{"formula": "tetragonal Sr2Pd4Ga3Si (strontium palladium gallium silicide)", "sg": "No. 115", "xc": "r²SCAN", "real part ε_1 of the complex permittivity for 633 nm light": -14, "ε_2 at 633 nm": 12}
{"formula": "rhombohedral K3Na3PbCl8 (potassium sodium lead chloride)", "sg": "No. 166", "xc": "r2SCAN+rVV10", "electron density-of-states effective mass [m_e]": 1.1, "conduction-band effective DOS at 300 K [cm^-3]": 2.9e+19, "gap to the next-higher conduction band [eV]": 0.65, "m_h [m_e]": 3.4, "hole density-of-states effective mass [m_e]": 9.5, "effective density of states for holes at T = 300 K [cm^-3]": 7.4e+20}